## tetragonal ZnRh₉W₂ [P4/mmm]
r²SCAN results
real permittivity ε′ at 633 nm: 3.8
ε2 at 633 nm: 46

## monoclinic Rh₆Ni₅W [C2/m]
r²SCAN results
ρλ product along the least favorable axis: 11.3 ×10⁻¹⁶ Ω m²
current spin polarization: 0.0 %

## Fe3Sn2S2 [R-3m]
r²SCAN results
atomic volume: 17.0 Å3/atom

## cubic ZnRuCoMn [F-43m]
r²SCAN results
net spin moment: 0.00 μB per atom

## hexagonal GeNb₃O₆ [P6₃/mcm]
r²SCAN results
interband contribution to ε2 at 0.5 eV: 1.3
interband contribution to ε2 at 0.75 eV: 1.2
interband contribution to ε2 at 1 eV: 1.1
interband contribution to ε2 at 1.25 eV: 0.70
interband contribution to ε2 at 1.5 eV: 0.02
interband contribution to ε2 at 2 eV: 0.68

## tetragonal Ir₄MgSr₂Ge₃ [P-4m2]
r²SCAN results
σ_abs/V for a small spherical nanoparticle in water at λ = 400–700 nm: 17 μm²/μm³
σ_abs/V for a small spherical nanoparticle in water at λ = 700–1350 nm: 5.3 μm²/μm³

## SrRh(BO3)2 [R-3]
r²SCAN results
closest B–O contact distance: 1.38 Å
closest Rh–O contact distance: 1.99 Å
closest Sr–O contact distance: 2.51 Å

## rhombohedral Np₃Rb₂CsO₁₂ [R-3m]
r²SCAN shifted to the HSE06 gap results
refractive index for 589 nm light polarised normal to the c axis: 2.21
refractive index nc at 589 nm: 2.00

## monoclinic C₁₃H₁₅F₃N₂OS [P2₁]
r²SCAN+SOC results
SOC-induced valence-band spin splitting: 0.00 meV
CB spin splitting: 0.00 meV

## C4H3Cl4O4Rb [P-1]
r²SCAN+rVV10 results
single-crystal elastic constant C44: 5.4 GPa
single-crystal elastic constant C55: 7.3 GPa
single-crystal elastic constant C66: 5.4 GPa
single-crystal elastic constant C14: -1.4 GPa
single-crystal elastic constant C15: -0.2 GPa
single-crystal elastic constant C16: 0.1 GPa

## tetragonal Rh₂CoFe [P4/mmm]
r²SCAN results
partial DOS of Fe 3d states at EF per eV and Fe atom: 0.46
partial DOS of Co 3d states at EF per eV and Co atom: 0.76
partial DOS of Rh 4d states at EF per eV and Rh atom: 0.40

## Hf3RuAl3Ge2 [P-62m]
r²SCAN results
total spin moment (SOC included): 0.08 μB per formula unit